Calculated properties

formula & space group & case & theory & remark & result \\
\hline
BH2OC(CH3)(CHC(CH3)(O))* → acac* + BH2* on Ru(10-15) & - & acac: acetylacetonate & harmonic transition-state theory on rev-vdW-DF2 & this method missed its lab check on barriers; a lower, chelated state may have been missed & log10(k_1/s⁻¹), forward step, T = 200 °C 6.7; log10(k_1/s⁻¹), forward step, T = 300 °C 8.0; log10(k_1/s⁻¹), forward step, T = 400 °C 8.9 \\
monoclinic ZrO2 & - & Cl_O-Sc_Zr pair, charge -1, spin 1/2, on the O site with 3 Zr at a mean 2.09 Å, about C1 symmetry, nucleus: Sc with 6 O at 2.03 to 2.61 Å and 1 Cl at 2.40 Å, part of the defect, 4.63 Å from the atom with the most spin & DD-PBE0 on HSE06 geometries & - & net unpaired spin inside the atomic Voronoi polyhedron 0.001 electrons \\
face-centered cubic Al & - & point defect S_Al & RPBE & the same calculation in PBEsol missed its lab check & relaxation volume 6.9 Å^3; (dE_f/dε_∥)_min over orientations, (111) biaxial strain, tension positive -63 meV/%; maximum dE_f/dε over defect orientations for biaxial tensile strain in the (111) plane -26 meV/%; dE_f/dε (uniaxial stress ∥ [100], tensile ε > 0) -10 meV/% \\
baddeleyite-type HfO2 & - & Ba_Hf-S_O pair, charge +4, at a 3-fold site of O, C1 symmetry, local vibrational mode: the 2nd highest of 3, mainly a stretch of O-S & DFT-r2SCAN & its lab check passed, but had no case like this & wave number within the harmonic approximation 931 cm^-1; harmonic frequency with ³⁴S substituted for the defect's ³²S 921 cm^-1; ω_harm (¹⁶O→¹⁸O, one O at 1.54 Å from defect S) 900 cm^-1 \\
α-cristobalite SiO2(101) with 4.9 NH2 per nm² & - & etch step (*O)3Si(OH) + H2O(g) + H2O(g) → (*O)2Si(OH)2 + *OH + H2O(g) (H2O breaking the Si-O back bond, with a second H2O as the proton's relay), 1.63 nm² supercell & r²SCAN+rVV10 & not checked against measurements; the surface is metastable, as it has a lower form & co-adsorption energy of the two reactant molecules (negative if bound) -1.24 eV; overall reaction energy (isolated reactants to isolated products) 0.47 eV; ΔE_r for the most favorable site identified (isolated reactants → isolated products) -0.14 eV; energy of reaction from infinitely separated reactants to surface-bound products prior to desorption 0.02 eV \\
amorphous oxide of Ga and Zn in the atomic ratio 5:1 & - & Ga atom (bonded to 4 O at 1.84 to 1.89 Å) (the higher in coupling of 2 such), no defects, quench #7 & HSE06 on r²SCAN geometries & such values missed their lab check; a learned potential made the glass & ⁷¹Ga quadrupole coupling C_Q (eQV_zz/h) 15.6 MHz \\
Pca2₁ ZrO2 with Ca on 6.25% and W on 6.25% of the cation sites & - & cell relaxed to zero stress, single Zr28Ca2W2O64 SQS, all units switched together through Pbcm, oxygen penetrating the cation planes & r²SCAN+rVV10 & - & cell volume per cation at the saddle point 33.22 Å^3; computed bandgap energy (at the transition state) 2.92 eV \\
B3 AlAs & - & V_As-H_i pair, charge +2, C3v symmetry, local vibrational mode: the 2nd highest of 3, a bend or wag of H across its bond to Al, 2-fold degenerate & DFT-r2SCAN & - & wave number within the harmonic approximation 543 cm^-1; harmonic mode frequency ω (64-site supercell, Brillouin zone sampled at one point) 544 cm^-1 \\
zinc-blende BN & - & C_N-C_N pair, charge +1, spin 1/2, about C2v symmetry, nucleus: B with 4 N at 1.54 to 1.56 Å, 3.83 Å from the atom with the most spin, mean of 2 alike & DFT-HSE06 & in a test radical the isotropic part was over 25% off the all-electron value & ¹¹B Fermi contact term A_iso 1.89 MHz; ¹¹B anisotropic hyperfine constant b (A∥ = a + 2b) 2.08 MHz \\
GaSb & F-43m & under a constant hydrostatic pressure of 8 GPa, in shear on (111) along [11-2], other stresses relaxed, stress and strain counted from the hydrostatic state & DFT-r2SCAN & - & true stress in shear at 1.4% strain 0.41 GPa; true stress in shear at 3.5% strain 0.98 GPa; true stress in shear at 7% strain 1.82 GPa; true stress in shear at 10.5% strain 2.49 GPa; true stress in shear at 14% strain 2.95 GPa; true stress in shear at 17.5% strain 3.21 GPa \\
gaseous CuF(hfac)⁻ & - & singlet, anion of: fluoro(hexafluoroacetylacetonato)copper & ωB97X-D3(BJ) & - & Cu Hirshfeld charge 0.25 e; net Hirshfeld charge on the single-atom fluorine ligand of the central copper -0.54 e; Hirshfeld group charge of the hexafluoroacetylacetonato ligand -0.72 e \\
Nb_Ta in a-Ta40W35Si25 & - & mean value over the sites sampled & RPBE on r²SCAN geometries & not checked against measurements; a learned potential made the glass; only 2 sites gave a value; sites were chosen for an easy hop of the host's atom & solute–vacancy binding energy for an adjacent Ta vacancy (positive = attraction) 0.04 eV; migration barrier into a neighboring Ta vacancy 0.78 eV; vacancy-assisted diffusion activation energy measured from the Ta self-diffusion value (difference of migration barriers, less the binding to the vacancy) -0.10 eV \\
gas-phase intermediate of the ligand exchange MoCl5 + Al(N(CH3)2)3 → Mo(N(CH3)2)Cl4 + Al(N(CH3)2)2Cl & - & doublet, old and new bonds simultaneously present & ωB97M-V//ωB97X-D3(BJ) (ωB97X-V for some structures) & not checked against measurements & enthalpy at 298 K with respect to the infinitely separated reactants -154.0 kJ/mol \\
Si vacancy near the SiO2 interface on both polar faces of 4H-SiC (model 3) & - & 4H-SiC (0001) (Si face) against SiO2, interface 1, 0.6 Å deep on the 4H-SiC side, C_3O_1 site & DFT-HSE06 & one site in one model; this method missed its lab check & C-13 Fermi contact hyperfine constant A_iso of the most spin-polarized atom, charge state -1 127.5 MHz \\
a Ga vacancy near the interface of pseudomorphic Al0.25Ga0.75N on GaN(0001) & - & 4.2 Å into the Al0.25Ga0.75N from interface 1, the Ga face, (0001), of GaN against Al0.25Ga0.75N & HISS & one site in one model; the defect moves or rebonds away from this site; the same calculation in HSE06 missed its lab check & energy of the +4/+3 transition level relative to the valence-band edge of GaN 0.52 eV; energy of the +3/0 transition level relative to the valence-band edge of GaN 1.07 eV \\
amorphous oxide of In and Ga in the atomic ratio 1:2 & - & O atom (bonded to 1 In and 2 Ga; 2.91 Å from the defect) at an O vacancy (charge +2; the missing O was bonded to 3 Ga; nearest metals Ga at 1.9 Å, Ga at 2.2 Å, Ga at 2.6 Å, In at 2.8 Å and Ga at 3.1 Å) & DFT-r2SCAN & not checked against measurements; a learned potential made the glass; includes a lasting rearrangement of the glass; without the cell's charged background, about 0.2 eV higher per unit of positive charge; with the core hole its sign may differ & O 1s binding energy shift without final-state effects, relative to the O average in the defect-free film 0.25 eV; O 1s binding energy shift without final-state effects, relative to the same atom in the absence of the defect 0.16 eV \\
AuAl2 & Fm-3m & B trapped at a vacancy of Al, B next to 7 Al and 1 Au, one Au atom moved from its own site to a site of Al, including the vacancy's formation, B taken from B2H6 with release of H2, removed Al referred to the pure element & RPBE on rescaled r²SCAN geometries & not checked against measurements & solution energy E_sol excluding zero-point energy 2.33 eV; zero-point-corrected dissolution energy (zero-point term from r²SCAN) 1.97 eV \\
wurtzite GaN & #186 & Sc_Ga-V_Ga pair, charge -1, spin 1, about Cs symmetry, nucleus: Sc with 4 N at 1.97 to 2.16 Å, part of the defect, 4.56 Å from the atom with the most spin & r²SCAN on HSE06 geometries & - & net unpaired spin inside the atomic Voronoi polyhedron 0.005 electrons \\
amorphous oxide of In and Zn in the atomic ratio 1:2 & - & O atom (bonded to 2 In and 2 Zn at 1.99 to 2.26 Å), no defects, quench #5 & DFT-r2SCAN & such values missed their lab check; a learned potential made the glass & C_Q(¹⁷O) -1.57 MHz; quadrupolar asymmetry parameter η_Q 0.50 \\
cubic Y2O3 & - & vanadium at the yttrium position, Y site type: 6 × O at mean 2.28 Å, spin polarization 2 μB at q = 0 and 3 μB at q = -1 & DD-r²SCAN & such values missed their lab check & E_rel (q = 0, from the q = -1 geometry) 1.38 eV; mean number of phonons emitted (Huang–Rhys factor) on relaxing in charge state 0 from the charge -1 geometry 24; ħΩ (charge 0, 0/-1 configuration coordinate) 55 meV; E_rel (q = -1, from the q = 0 geometry) 1.34 eV; mean number of phonons emitted (Huang–Rhys factor) on relaxing in charge state -1 from the charge 0 geometry 25; ħΩ (charge -1, 0/-1 configuration coordinate) 49 meV \\
amorphous indium gallium zinc oxide with an atomic ratio of In:Ga:Zn = 1:2:1 & - & Ga atom (neighbours O at 1.92, 1.93, 1.98 and 2.06 Å; H at 1.66 Å; nearest metal Zn at 2.88 Å; 1.66 Å from the defect) at an O vacancy holding one H (charge +1; as H on metal; the missing O was bonded to 1 In, 1 Ga and 1 Zn; nearest metals Zn at 2.0 Å, Ga at 2.0 Å, In at 2.9 Å, Ga at 3.1 Å and Ga at 3.2 Å) & HSE06 ΔSCF on r²SCAN geometries & not checked against measurements; a learned potential made the glass; without the cell's charged background, about 0.2 eV higher per unit of positive charge & core-electron binding energy shift ΔCEBE of Ga 2p from the Ga mean in the defect-free film 0.40 eV \\
amorphous-phase Ga2O3 & - & Ga atom (with a share of the trapped electrons; neighbours O at 1.90, 1.90 and 1.94 Å; H at 2.13 Å; nearest metal Ga at 2.41 Å; 1.68 Å from the defect) at an O vacancy holding one H (charge -1; as H on metal; the missing O was bonded to 3 Ga; nearest metals Ga at 1.7 Å, Ga at 1.7 Å, Ga at 2.0 Å, Ga at 3.3 Å and Ga at 3.3 Å) & r²SCAN ΔSCF & not checked against measurements; a learned potential made the glass; metals trap two of the electrons; without the cell's charged background, about 0.2 eV higher per unit of positive charge & core-electron binding energy shift ΔCEBE of Ga 2p from the Ga mean in the defect-free film -0.94 eV \\
Ga substituting for Mo in free-standing monolayer 2H-MoS2 & - & - & DFT-HSE06 & a charge is only barely stable; such values missed their lab check & (+/0) thermodynamic transition level above the valence band edge 0.11 eV; (+/0) thermodynamic transition level below the conduction band edge 2.12 eV; Fermi-level position of the +1/0 charge-state transition, with the vacuum level as zero -6.27 eV \\
H2 adsorbed on Ir(111) precovered with 2.5 hfac per nm² & - & 1.61 nm² cell, hfac: hexafluoroacetylacetonate & rev-vdW-DF2 & this method missed its lab check on clean surfaces; an adsorbed state may be short-lived; only a state on top of the layer, and a chemisorbed one may have been missed; it may split as it lands & energy of adsorption (negative = exothermic) -0.05 eV \\